Computed values

In2AlN2P(010) surface (space group Imm2, no. 44), 7.5 Å slab
functional: DFT (PBEsol)
average DOS within approximately ±0.2 eV of the Fermi level: 0.311 states/eV per atom

Co2SnGe (space group P21/c), (001) surface, 13.4 Å film
functional: hybrid DFT (HSE06)
average DOS within approximately ±0.2 eV of the Fermi level: 0.356 states/eV per atom

Sr2PdAl(11-20) surface (space group R3m, no. 160), 4.4 Å slab
functional: DFT (r2SCAN)
remark: doubtful
average DOS within approximately ±0.2 eV of the Fermi level: 0.697 states/eV per atom

CaLaNi4Ge2(11-20) surface (space group P-6m2, no. 187), 6.1 Å slab
functional: HSEsol
remark: doubtful
average DOS within approximately ±0.2 eV of the Fermi level: 0.448 states/eV per atom

Fe4Pt2Pd3(100) surface (space group C2/m, no. 12), 8.0 Å slab
functional: PBEsol+SOC
average DOS within approximately ±0.2 eV of the Fermi level: 1.092 states/eV per atom
maximum atom-resolved spin moment: 3.132 Bohr magnetons
largest magnitude of the atomic orbital moment μL: 0.145 Bohr magnetons

BaPtZn(11-20) surface (space group P-6m2, no. 187), 8.8 Å slab
functional: r2SCAN+SOC
remark: doubtful
average DOS within approximately ±0.2 eV of the Fermi level: 0.425 states/eV per atom

Sc3NiC4 (space group Immm), (100) surface, 8.5 Å film
functional: WC
average DOS within approximately ±0.2 eV of the Fermi level: 0.505 states/eV per atom

RhSb3S8 (space group R-3m, no. 166), freestanding sheet, 1-layer slab
functional: mBEEF
average DOS within approximately ±0.2 eV of the Fermi level: 0.498 states/eV per atom

Ta4In (space group C2/m), (100) surface, 13.5 Å film
functional: r2SCAN+SOC
average DOS within approximately ±0.2 eV of the Fermi level: 1.090 states/eV per atom

NbNiSi(100) surface (space group P4/nmm, no. 129), 3.5 Å slab
functional: DFT (LDA)
average DOS within approximately ±0.2 eV of the Fermi level: 0.873 states/eV per atom

La5Sn2Ge(010) surface (space group Pbam, no. 55), 19.0 Å slab
functional: DFT (PBEsol)
average DOS within approximately ±0.2 eV of the Fermi level: 1.079 states/eV per atom

CaZn2GaAl(100) surface (space group I-4m2, no. 119), 4.1 Å slab
functional: r2SCAN+SOC
average DOS within approximately ±0.2 eV of the Fermi level: 0.625 states/eV per atom

La2AgCu(100) surface (space group Pmn21, no. 31), 7.0 Å slab
functional: DFT (PBEsol)
average DOS within approximately ±0.2 eV of the Fermi level: 1.111 states/eV per atom

Pt4Ag5 (space group I4/mmm), (110) surface, 12.0 Å film
functional: hybrid DFT (HSE06)
average DOS within approximately ±0.2 eV of the Fermi level: 0.366 states/eV per atom

MgNiIn (space group Pnma), (010) surface, 10.7 Å film
functional: DFT (r2SCAN)
average DOS within approximately ±0.2 eV of the Fermi level: 0.476 states/eV per atom

Ag2In, (101) film, about 8 Å thick ({610} on the underlying cubic axes)
functional: HISS
average DOS within approximately ±0.2 eV of the Fermi level: 0.324 states/eV per atom

Ta2W(10-10) surface (space group P-3m1, no. 164), 7.9 Å slab
functional: r2SCAN+SOC
average DOS within approximately ±0.2 eV of the Fermi level: 1.189 states/eV per atom

Y3AlSe2 (space group Immm, no. 71)
functional: BLYP
average DOS within approximately ±0.2 eV of the Fermi level: 0.240 states/eV per atom

V3W3N4 (space group P4mm, no. 99)
functional: hybrid DFT (HSE06)
average DOS within approximately ±0.2 eV of the Fermi level: 0.331 states/eV per atom

Ba4PtP, thin film exposing the (001) face, around 10 Å in thickness, indices relative to the ordered structure's axes, outermost Pt exchanged for Rh
functional: DFT (PBEsol)
average DOS within approximately ±0.2 eV of the Fermi level: 0.794 states/eV per atom
spin polarisation in the vicinity of the Fermi level: 10.71 %
maximum atom-resolved spin moment: 0.033 Bohr magnetons

La2Sb(001) surface (space group Pnma, no. 62), 10.5 Å slab
functional: DFT (PBEsol)
average DOS within approximately ±0.2 eV of the Fermi level: 1.264 states/eV per atom

AuCu8(101) surface (space group I4/mmm, no. 139), 9.9 Å slab
functional: hybrid DFT (HSE06)
average DOS within approximately ±0.2 eV of the Fermi level: 0.251 states/eV per atom

MgPt5Ag2 (space group I4/mmm), (100) surface, 3.9 Å film
functional: vdW-DF3-opt1
average DOS within approximately ±0.2 eV of the Fermi level: 1.141 states/eV per atom

CrNi5Zn4 (space group P4/mmm, no. 123)
functional: HSEsol
average DOS within approximately ±0.2 eV of the Fermi level: 0.370 states/eV per atom

Zr2Ga(10-10) surface (space group P63/mmc, no. 194), 12.5 Å slab
functional: r2SCAN+rVV10
average DOS within approximately ±0.2 eV of the Fermi level: 1.144 states/eV per atom

Rh4Ni3Ge(100) surface (space group I4/mmm, no. 139), 3.8 Å slab
functional: DFT (PBEsol)
average DOS within approximately ±0.2 eV of the Fermi level: 1.518 states/eV per atom
spin polarisation in the vicinity of the Fermi level: -42.95 %
maximum atom-resolved spin moment: 0.853 Bohr magnetons

Ti2CrCo (space group P4/mmm, no. 123)
functional: hybrid DFT (HSE06)
average DOS within approximately ±0.2 eV of the Fermi level: 0.609 states/eV per atom
mean Fermi speed: 3.986 10⁵ m/s

NbSiSb (space group P4/nmm), (101) surface, 6.6 Å film
functional: DFT (r2SCAN)
average DOS within approximately ±0.2 eV of the Fermi level: 0.783 states/eV per atom

Sr5AgZn4(101) surface (space group P4/mmm, no. 123), 11.2 Å slab
functional: DFT (r2SCAN)
average DOS within approximately ±0.2 eV of the Fermi level: 0.713 states/eV per atom

Ta5Pd(101) surface (space group P4/mmm, no. 123), 12.4 Å slab
functional: TM
average DOS within approximately ±0.2 eV of the Fermi level: 0.910 states/eV per atom

Ca3Mg4(001) surface (space group I4/mmm, no. 139), 14.7 Å slab
functional: DFT (r2SCAN)
remark: doubtful
average DOS within approximately ±0.2 eV of the Fermi level: 0.546 states/eV per atom

Ti2Co2Pd (space group P4/mbm, no. 127)
functional: DFT (r2SCAN)
average DOS within approximately ±0.2 eV of the Fermi level: 0.880 states/eV per atom